1. MgO, lithium-hydrogen pair (Li_Mg–Hᵢ), charge -1, spin 1/2, about C3v symmetry, nucleus: Mg with 6 O at 1.98 to 2.12 Å, 3.62 Å from the atom with the most spin, mean of 3 alike: r2SCAN on HSE06 geometries (remark: this charge is never the stable one) C_Q(²⁵Mg) -6.93 MHz, integrated spin magnetization in the atom's Voronoi volume 0.005 electrons